Q: What does r2SCAN meta-GGA give for a neutral Ag-on-Se antisite in chalcopyrite AgInSe2 [I-42d] (32-atom cell)?
A: The average outward displacement of the defect's nearest neighbors is 0.085 Å and the displacement d_max of the most displaced host atom is 0.518 Å.

Task: estimate the DFT-LDA result for Rh5Y [P6/mmm, hexagonal].
Answer: DOS near EF (about ±0.4 eV) 1.232 states/eV per atom

Q: What does HSE06@PBE give for Sn replacing Al (Sn_Al) (site 1 of 4) in Al4Te2SeS [Pm, monoclinic] (under +0.5% of biaxial strain in the (100) plane (on the ordered crystal's own axes), 6.25% Sn) (remark: doubtful)?
A: The computed largest Eg near the Fermi energy is 0.659 eV.

Task: estimate the DFT (PBE) result for the (110) face of SiO2 [I-4, tetragonal] (12.5 Å film).
Answer: ionization potential 8.11 eV
Measurements on SiO2 (amorphous) find an ionisation energy of 9.4 eV.

Q: What does PW91 give for the (010) face of Ga2AlInS6 [Cm, monoclinic] (5.5 Å film)?
A: The conduction band minimum below the vacuum level is 4.19 eV.

Task: estimate the r2SCAN meta-GGA result for the (11-20) face of KAsF6 [R-3, rhombohedral] (11.1 Å film).
Answer: ionization potential 10.09 eV

Task: estimate the DFT (PBEsol) result for thortveitite (Sc2Si2O7) [C2/m].
Answer: computed bandgap 4.43 eV

Q: What does r2SCAN meta-GGA give for the (110) face of ordered In0.5Ga0.5P [Pmn21, orthorhombic] (7.1 Å film)?
A: The ionization potential is 4.59 eV.

Q: What does HSE06 hybrid DFT give for InGa3Te2Se2 [P3m1] (remark: doubtful: the step to a band edge, which was taken from another method's bands, may not hold here)?
A: The computed largest Eg near the Fermi energy is 0.526 eV and the computed energy gap between occupied and unoccupied states is 0.526 eV.

Task: estimate the DFT (PBE) result for B substituting for Ge (next to 4 Ge) in SnGe2 [P3m1] (1 in 16) (remark: doubtful: it includes the strain energy of another functional's geometry).
Answer: ΔE_sub 1.51 eV

Q: What does GW (G0W0 from PBE) give for zinc-blende GaP [F-43m]?
A: The computed bandgap is 1.99 eV.
Experiment gives GaP (F-43m) a band gap of 2.24 eV (sphalerite, 298 K).

Q: What does DFT-LDA give for the (100) face of ordered ZrSi0.5Ge0.5 [Pmn21, orthorhombic] (5.7 Å film) (remark: doubtful: it includes the strain energy of another functional's geometry)?
A: The surface energy σ is 1.99 J/m2.